Within r2SCAN+rVV10, a sheet of Sn2O3 [No. 148] (2 monolayers) is found to have an ionization energy of 5.61 eV.
Within r2SCAN meta-GGA, silver at the copper position in MgPd9Cu2 [No. 123] (1 of 8 replaced) is found to have a lattice parameter along the a axis of 3.878 Å, a c-axis lattice parameter of 11.63 Å, an average bond length at the dopant site (12 nearest neighbors) of 2.774 Å and a relative variation of the volume per atom of 0.769 %.
Within DFT (PBEsol), neutral copper in an interstitial position in In2MnZr2S6 [No. 12] (supercell size: 33 atoms) (remark: not the ground state) is found to have a net spin magnetization integrated over the cell of 14 Bohr magnetons and a maximum local spin moment of 4.069 Bohr magnetons.
Ca4GeTe4S [No. 79] was studied in DFT (PBEsol), where its calculated band-gap energy equals 1.51 eV.